| formula | space group | system | theory | E$_{vac}$ − E$_F$ [eV] |
|---|---|---|---|---|
| SnAg$_2$Pd$_3$ (0 1 0) surface | Cmmm, No. 65 | 6.1 Å film | hybrid DFT (HSE06) | 4.3 |